Computed values

| Crystal | Space group | System | Functional | Result |
|---|---|---|---|---|
| Hf3Zr3Ti2N8 | Cm | - | r2SCAN+SOC | near-Fermi-level density of states (DOS, window half-width ≈ 0.4 eV) 0.360 states/eV per atom |
| BBr5Sc2Y2 | C2/m | - | DFT-HSE06 | near-Fermi-level density of states (DOS, window half-width ≈ 0.4 eV) 0.303 states/eV per atom |
| cubic PdSe2 | - | antimony incorporated on the palladium sublattice, site fraction 1/8 | HISS | near-Fermi-level density of states (DOS, window half-width ≈ 0.4 eV) 0.392 states/eV per atom |
| Heusler Co2FeSi | - | nickel incorporated on the cobalt sublattice, site fraction 1/16 | DFT-r2SCAN | near-Fermi-level density of states (DOS, window half-width ≈ 0.4 eV) 0.343 states/eV per atom; degree of spin polarisation around EF -15.91 %; M_tot per cell 45.71 μB; maximum local spin moment 3.112 μB |
| Ga5IrZr | P4/mmm | neutral iridium on the gallium site (11-fold site), 28-site supercell | mBEEF | near-Fermi-level density of states (DOS, window half-width ≈ 0.4 eV) 0.331 states/eV per atom |
| AuTaS3 | Cmcm | - | OFR2 | near-Fermi-level density of states (DOS, window half-width ≈ 0.4 eV) 0.056 states/eV per atom |
| B4Co4Fe3Ni | Cmm2 | - | r2SCAN+rVV10 | near-Fermi-level density of states (DOS, window half-width ≈ 0.4 eV) 0.537 states/eV per atom; degree of spin polarisation around EF -52.94 %; maximum local spin moment 2.563 μB |
| MgZn2-type Cd2Yb | - | neutral ytterbium on the cadmium site (6-fold site), 36-site supercell | N12 | near-Fermi-level density of states (DOS, window half-width ≈ 0.4 eV) 0.515 states/eV per atom |